DFT results

* orthorhombic BaTb2O4 [Pnma]: r2SCAN meta-GGA shear modulus 62.5 GPa, Young's modulus 161 GPa, Poisson ratio 0.28, density 7.81 g/cm³, hydrostatic bulk modulus 123 GPa, universal anisotropy index 0.11
* trigonal BaYAgF6 [P-31c]: r2SCAN meta-GGA gap slope with pressure -19.3 meV/GPa, calculated gap slope with log volume 0.88 eV, calculated least direct gap slope with log volume 0.88 eV, hydrostatic bulk modulus 45.5 GPa
* Ca2Pd6BiSb [C2/m]: r2SCAN meta-GGA mean Bader charge (Ca) 1.41 e, mean Bader charge (Pd) -0.48 e, mean Bader charge (Bi) -0.01 e, mean Bader charge (Sb) 0.08 e
* tetragonal MoPd2Cu [P4/mmm]: r2SCAN meta-GGA volume 14.1 Å³ per atom
* monoclinic K2SrThTe4 [P2/m]: r²SCAN+rVV10 electrons per atom (filled shells, K 3p) 6.0, band centre from the valence band top (filled shells, K 3p) -13.47 eV, electrons per atom (filled shells, Th 6d) 2.3, electrons per atom (filled shells, Th 5f) 0.6, band centre from the valence band top (filled shells, Th 5f) -0.85 eV, electrons per atom (filled shells, Te 5s) 1.8
* orthorhombic CoPdRh2O6 [Cmmm]: r²SCAN+U energy of formation -0.97 eV per atom
* monoclinic Na2PuZr2S6 [C2/m]: r2SCAN meta-GGA nearest neighbours (Zr–S) 2.59 Å, nearest neighbours (Pu–S) 2.76 Å, nearest neighbours (Na–S) 2.83 Å
* trigonal CaTiTeO6 [P-31c]: r²SCAN shifted to the HSE06 gap refractive index at long wavelengths 1.94, electronic permittivity 3.77, refractive index at 589 nm 1.98, birefringence at long wavelengths 0.131, birefringence at 589 nm 0.145, Abbe number 30
* CaRh4Ga2Si [R-3m]: r2SCAN meta-GGA mean Bader basin volume (Ca) 12.4 Å³, mean Bader basin volume (Rh) 18.5 Å³, mean Bader basin volume (Ga) 13.6 Å³, mean Bader basin volume (Si) 9.2 Å³
* triclinic KBiCl6 [P1]: r²SCAN+rVV10 shifted to the HSE06 gap refractive index at long wavelengths 2.02, electronic permittivity 4.09, refractive index at 589 nm 2.14, birefringence at long wavelengths 0.537, birefringence at 589 nm 0.705, Abbe number 9.8
* orthorhombic TaCoSi [Pnma]: r2SCAN meta-GGA reflectance (450 nm) 50 %, reflectance (550 nm) 52 %, reflectance (633 nm) 52 %, reflectance (650 nm) 52 %
* monoclinic Pu2Si2O7 [C2/m]: r²SCAN+U calculated least direct gap 1.90 eV, calculated band gap with spin-orbit coupling 1.70 eV
* rhombohedral Na3PtGa3O8 [R-3m]: r2SCAN meta-GGA electrons per atom (filled shells, Pt 5d) 7.7, band centre from the valence band top (filled shells, Pt 5d) -3.14 eV, electrons per atom (filled shells, Ga 4s) 0.6, band centre from the valence band top (filled shells, Ga 4s) -5.53 eV, electrons per atom (filled shells, Ga 4p) 0.7, band centre from the valence band top (filled shells, Ga 4p) -3.79 eV
* rhombohedral Sr2Al2Br [R-3m]: r²SCAN+rVV10 permittivity at 633 nm (ε1) 0.53, permittivity at 633 nm (ε2) 14
* triclinic NH4Fe(SO4)2·2H2O [P1]: r²SCAN+U+rVV10 mean spins with what they induce (Fe) 5 μB
* hexagonal Sc4C2AsS [P-6m2]: r2SCAN meta-GGA unscreened plasma energy of free electrons 3.64 eV, least unscreened plasma energy over polarisations 0.25 eV, lowest plasmon 19.08 eV, interband onset 0.40 eV, sunlight absorbed by an opaque piece 57 %, daylight through a 10 nm film 35 %
* rhombohedral lithium orthotellurate [R-3]: r2SCAN meta-GGA nearest neighbours (Te–O) 1.93 Å, nearest neighbours (Li–O) 1.94 Å
* Sr2ScOsO6 double perovskite: r²SCAN shifted to the HSE06 gap calculated onset above band gap 0.96 eV, onset of direct absorption at 10 per μm 2.88 eV, direct absorption at 589 nm 0.00 per μm, efficiency of an ideal solar cell 0.5 μm thick by direct absorption 6.9 %
* tetragonal Ca2Pd4InGe3 [P-4m2]: r2SCAN meta-GGA volume 19.5 Å³ per atom
* Sr2Ir4InGe3 [P-4m2]: r2SCAN meta-GGA absorption of a small sphere in water (400 to 700 nm) 20 μm²/μm³, absorption of a small sphere in water (700 to 1350 nm) 5.3 μm²/μm³
* tetragonal Li2MgSnS4 [I-4]: r2SCAN meta-GGA distance to the next valence band 0.00 eV
* orthorhombic La7Co2In3 [Cmmm]: r2SCAN meta-GGA interband ε2 (0.5 eV) 66, interband ε2 (0.75 eV) 51, interband ε2 (1 eV) 49, interband ε2 (1.25 eV) 34, interband ε2 (1.5 eV) 25, interband ε2 (2 eV) 18
* orthorhombic LaAu4Ge2 [Cmmm]: r2SCAN meta-GGA quadrupole coupling size (Ge) 29.1 MHz, highest NQR line (Ge) 4.85 MHz
* orthorhombic Y2FeSn4 [Amm2]: r2SCAN meta-GGA resistivity times mean free path along worst axis 85.1 ×10⁻¹⁶ Ω m²